Computed values

water-solvated dianion C8H4O4²⁻, singlet; ligand, in any protonation state: phthalate
functional: ωB97M-V/SMD//B3LYP-D4 with 12 explicit outer waters
average net IAO charge on all outer waters combined: -0.59 e

aqueous C6H5O2⁻, singlet, protonated at phenolic O; ligand, in any protonation state: catecholate
functional: ωB97M-V/SMD//B3LYP-D4 with 12 explicit outer waters
average net IAO charge on all outer waters combined: -0.35 e

[MnO4]2− in water, tetrahedral, doublet
functional: ωB97M-V/SMD//B3LYP-D4 with 12 explicit outer waters
average net IAO charge on all outer waters combined: -0.51 e

[Zr(OH)3(H2O)3]⁺(aq), octahedral, singlet
functional: ωB97M-V/SMD//B3LYP-D4 with 12 explicit outer waters
average net IAO charge on all outer waters combined: 0.36 e

[Au(H2O)2]⁺(aq), linear, singlet
functional: ωB97M-V/SMD//B3LYP-D4 with 12 explicit outer waters
average net IAO charge on all outer waters combined: 0.40 e

aqueous species TaO(OH)4(H2O)⁻, octahedral, singlet
functional: ωB97M-V/SMD//B3LYP-D4 with 12 explicit outer waters
average net IAO charge on all outer waters combined: -0.28 e

aqueous CH6N⁺, singlet; ligand, in any protonation state: methylamine
functional: ωB97M-V/SMD//B3LYP-D4 with 12 explicit outer waters
average net IAO charge on all outer waters combined: 0.17 e

[Fe(H2O)6]³⁺ in aqueous solution, octahedral, sextet
functional: ωB97M-V/SMD//B3LYP-D4 with 12 explicit outer waters
average net IAO charge on all outer waters combined: 1.04 e

aqueous-phase [Zr(OH)2(H2O)6]2+, dodecahedral, singlet
functional: ωB97M-V/SMD//B3LYP-D4 with 12 explicit outer waters
average net IAO charge on all outer waters combined: 0.57 e

aqueous species Cd(OH)3(H2O)2⁻, trigonal bipyramidal, singlet
functional: ωB97M-V/SMD//B3LYP-D4 with 12 explicit outer waters
average net IAO charge on all outer waters combined: -0.46 e

aqueous [Pb(OH)(H2O)4]⁺, roughly square pyramidal, singlet
functional: ωB97M-V/SMD//B3LYP-D4 with 12 explicit outer waters
average net IAO charge on all outer waters combined: 0.13 e

aqueous C6H7O7⁻, singlet, protonated at alcohol O and carboxyl O ×2; ligand, in any protonation state: citrate
functional: ωB97M-V/SMD//B3LYP-D4 with 12 explicit outer waters
average net IAO charge on all outer waters combined: -0.15 e

[Cu(OH)(H2O)5]⁺(aq), octahedral, doublet
functional: ωB97M-V/SMD//B3LYP-D4 with 12 explicit outer waters
average net IAO charge on all outer waters combined: 0.28 e

aqueous-phase [Pd(OH)2(H2O)4]2+, octahedral, singlet
functional: ωB97M-V/SMD//B3LYP-D4 with 12 explicit outer waters
remark: a structure keeps a stray imaginary mode
average net IAO charge on all outer waters combined: 0.77 e

C5H12NO2S⁺(aq), singlet, protonated at amine N and carboxyl O; ligand, in any protonation state: L-methioninate
functional: ωB97M-V/SMD//B3LYP-D4 with 12 explicit outer waters
average net IAO charge on all outer waters combined: 0.19 e

C6H14NO4⁺(aq), singlet, protonated at alcohol O ×2, amine N and carboxyl O; ligand, in any protonation state: bicinate
functional: ωB97M-V/SMD//B3LYP-D4 with 12 explicit outer waters
average net IAO charge on all outer waters combined: 0.11 e

[La(H2O)9]³⁺ in aqueous solution, tricapped trigonal prismatic, singlet
functional: ωB97M-V/SMD//B3LYP-D4 with 12 explicit outer waters
average net IAO charge on all outer waters combined: 0.69 e

[Ce(H2O)8]³⁺ in aqueous solution, square antiprismatic, doublet
functional: ωB97M-V/SMD//B3LYP-D4 with 12 explicit outer waters
average net IAO charge on all outer waters combined: 0.74 e

[Mo(OH)3(H2O)3]⁺(aq), octahedral, triplet
functional: ωB97M-V/SMD//B3LYP-D4 with 12 explicit outer waters
average net IAO charge on all outer waters combined: 0.32 e

C7H4NO4⁻ anion in water, singlet, protonated at ring N; ligand, in any protonation state: dipicolinate
functional: ωB97M-V/SMD//B3LYP-D4 with 12 explicit outer waters
average net IAO charge on all outer waters combined: -0.40 e

N2H4 (solvent: water), singlet; ligand, in any protonation state: hydrazine
functional: ωB97M-V/SMD//B3LYP-D4 with 12 explicit outer waters
average net IAO charge on all outer waters combined: -0.21 e

C9H7NO (solvent: water), singlet, protonated at phenolic O; ligand, in any protonation state: 8-hydroxyquinolinate
functional: ωB97M-V/SMD//B3LYP-D4 with 12 explicit outer waters
average net IAO charge on all outer waters combined: -0.10 e

C2H6NO2⁺(aq), singlet, protonated at amine N and carboxyl O; ligand, in any protonation state: glycinate
functional: ωB97M-V/SMD//B3LYP-D4 with 12 explicit outer waters
remark: a structure keeps a stray imaginary mode
average net IAO charge on all outer waters combined: 0.22 e

CH4N2S (solvent: water), singlet; ligand, in any protonation state: thiourea
functional: ωB97M-V/SMD//B3LYP-D4 with 12 explicit outer waters
remark: a structure keeps a stray imaginary mode
average net IAO charge on all outer waters combined: -0.06 e

aqueous [Hf(OH)3(H2O)4]⁺, pentagonal bipyramidal, singlet
functional: ωB97M-V/SMD//B3LYP-D4 with 12 explicit outer waters
average net IAO charge on all outer waters combined: 0.32 e

aqueous [Sn(OH)4(H2O)2], octahedral, singlet
functional: ωB97M-V/SMD//B3LYP-D4 with 12 explicit outer waters
average net IAO charge on all outer waters combined: -0.07 e

C3H4NS⁺(aq), singlet; ligand, in any protonation state: thiazole
functional: ωB97M-V/SMD//B3LYP-D4 with 12 explicit outer waters
average net IAO charge on all outer waters combined: 0.12 e

C6H15NO3 (solvent: water), singlet, protonated at alcohol O ×3; ligand, in any protonation state: triethanolamine
functional: ωB97M-V/SMD//B3LYP-D4 with 12 explicit outer waters
average net IAO charge on all outer waters combined: -0.22 e

aqueous H3SiO4⁻, singlet, protonated at O ×3; ligand, in any protonation state: silicate
functional: ωB97M-V/SMD//B3LYP-D4 with 12 explicit outer waters
average net IAO charge on all outer waters combined: -0.26 e